[ωB97M-V/SMD//B3LYP-D4 with 12 explicit outer waters and a learned potential's vibrations] aqueous conversion of [Ca(H2PO4)(H2O)7]⁺ (square antiprismatic, singlet, ligand bound by 1 phosphoryl O, protonated at phosphoryl O ×2) to [Ca(H2PO4)(H2O)6]⁺ (capped trigonal prismatic, singlet, ligand bound by 1 phosphoryl O, protonated at phosphoryl O ×2), balanced by liquid water; ligand, in any protonation state: phosphate (remark: not checked against measurements; unsure by about 10 kJ/mol): standard ΔG at 25 °C = 9.0 kJ mol⁻¹
[PBE0-D3(BJ)/SMD//B3LYP-D4 with no outer waters] aqueous conversion of [Ga(C3H2O4)2(H2O)2]⁻ (octahedral, singlet, ligand bound by 4 carboxyl O) to [Ga(C3H2O4)(C3H3O4)(OH)(H2O)2]⁻ (octahedral, singlet, ligand bound by 3 carboxyl O, protonated at carboxyl O), balanced by liquid water; ligand, in any protonation state: malonate (remark: not checked against measurements): standard ΔG at 25 °C = 29.5 kJ mol⁻¹
[PBE0-D3(BJ)/SMD//B3LYP-D4 with no outer waters] aqueous conversion of [FeF(OH)(H2O)4] (octahedral, quintet) to [FeF(OH)(H2O)3] (square pyramidal, quintet), water gained or lost referenced to the liquid (remark: not checked against measurements): standard ΔG at 25 °C = -6.8 kJ mol⁻¹
[ωB97M-V/SMD//B3LYP-D4 with no outer waters] aqueous conversion of [Ge(C2H5O2)(OH)3] (tetrahedral, singlet, ligand bound by 1 alcohol O, protonated at alcohol O) to [Ge(C2H4O2)(OH)2] (tetrahedral, singlet, ligand bound by 2 alcohol O), balanced by liquid water; ligand, in any protonation state: ethylene glycol (remark: not checked against measurements): standard ΔG at 25 °C = 8.8 kJ mol⁻¹